CrS6F2 (C2/m) by r²SCAN+rVV10 -> EFG tensor eigenvalue V_zz for Cr 8.72 ×10²¹ V/m², Cr quadrupolar asymmetry parameter η_Q 0.81, Cr NQCC (absolute value) 31.6 MHz, highest pure quadrupole resonance frequency of chromium 17.5 MHz, EFG tensor eigenvalue V_zz for F 9.23 ×10²¹ V/m², F quadrupolar asymmetry parameter η_Q 0.27
AgSn(SO4)2 (R-3) by DFT-r2SCAN -> EFG tensor eigenvalue V_zz for Ag 0.83 ×10²¹ V/m², Ag quadrupolar asymmetry parameter η_Q 0.00, EFG tensor eigenvalue V_zz for Sn -1.77 ×10²¹ V/m², Sn quadrupolar asymmetry parameter η_Q 0.00, EFG tensor eigenvalue V_zz for S -3.09 ×10²¹ V/m², S quadrupolar asymmetry parameter η_Q 0.00
LiFeAlH6 (P63) by DFT-r2SCAN -> EFG tensor eigenvalue V_zz for Li -0.13 ×10²¹ V/m², Li quadrupolar asymmetry parameter η_Q 0.00, Li NQCC (absolute value) 0.126 MHz, highest pure quadrupole resonance frequency of lithium 0.063 MHz, EFG tensor eigenvalue V_zz for Fe 2.91 ×10²¹ V/m², Fe quadrupolar asymmetry parameter η_Q 0.00
Ba6As2SeS (P2_1/c) by r²SCAN+rVV10 -> EFG tensor eigenvalue V_zz for As -5.18 ×10²¹ V/m², As quadrupolar asymmetry parameter η_Q 0.95, As NQCC (absolute value) 39.0 MHz, highest pure quadrupole resonance frequency of arsenic 22.2 MHz, EFG tensor eigenvalue V_zz for Se -2.85 ×10²¹ V/m², Se quadrupolar asymmetry parameter η_Q 0.65
Ba3Sr2CaTe6 (C2/m) by r²SCAN+rVV10 -> EFG tensor eigenvalue V_zz for Sr 0.67 ×10²¹ V/m², Sr quadrupolar asymmetry parameter η_Q 0.23, Sr NQCC (absolute value) 4.95 MHz, highest pure quadrupole resonance frequency of strontium 0.822 MHz, EFG tensor eigenvalue V_zz for Ca 0.27 ×10²¹ V/m², Ca quadrupolar asymmetry parameter η_Q 0.06
MgZrAu2Zn2 (P-3m1) by DFT-r2SCAN -> EFG tensor eigenvalue V_zz for Mg -1.81 ×10²¹ V/m², Mg quadrupolar asymmetry parameter η_Q 0.00, Mg NQCC (absolute value) 8.72 MHz, highest pure quadrupole resonance frequency of magnesium 2.62 MHz, EFG tensor eigenvalue V_zz for Zr -4.72 ×10²¹ V/m², Zr quadrupolar asymmetry parameter η_Q 0.00
CoV2O6·4H2O (C2/c) by r²SCAN+U -> EFG tensor eigenvalue V_zz for Co 9.53 ×10²¹ V/m², Co quadrupolar asymmetry parameter η_Q 0.65, Co NQCC (absolute value) 96.7 MHz, highest pure quadrupole resonance frequency of cobalt 19.8 MHz, EFG tensor eigenvalue V_zz for V -3.80 ×10²¹ V/m², V quadrupolar asymmetry parameter η_Q 0.06
Mn3O2F4 (Pmn2_1) by r²SCAN+U -> EFG tensor eigenvalue V_zz for O -10.3 ×10²¹ V/m², O quadrupolar asymmetry parameter η_Q 0.34, O NQCC (absolute value) 6.39 MHz, highest pure quadrupole resonance frequency of oxygen 1.87 MHz
CaTa4N6 (Cmcm) by DFT-r2SCAN -> EFG tensor eigenvalue V_zz for Ca 2.01 ×10²¹ V/m², Ca quadrupolar asymmetry parameter η_Q 0.29, Ca NQCC (absolute value) 1.99 MHz, highest pure quadrupole resonance frequency of calcium 0.422 MHz
Tl2ZrW3O12 (R-3m) by DFT-r2SCAN -> EFG tensor eigenvalue V_zz for W -21.0 ×10²¹ V/m², W quadrupolar asymmetry parameter η_Q 0.64
V4CuAlC2 (P-6m2) by DFT-r2SCAN -> EFG tensor eigenvalue V_zz for Cu -4.32 ×10²¹ V/m², Cu quadrupolar asymmetry parameter η_Q 0.00, Cu NQCC (absolute value) 23.0 MHz, highest pure quadrupole resonance frequency of copper 11.5 MHz, EFG tensor eigenvalue V_zz for Al -3.55 ×10²¹ V/m², Al quadrupolar asymmetry parameter η_Q 0.00
Pb2VO(SeO3)3 (P2_1/c) by r²SCAN+U -> EFG tensor eigenvalue V_zz for V 1.07 ×10²¹ V/m², V quadrupolar asymmetry parameter η_Q 0.37, V NQCC (absolute value) 1.34 MHz, highest pure quadrupole resonance frequency of vanadium 0.284 MHz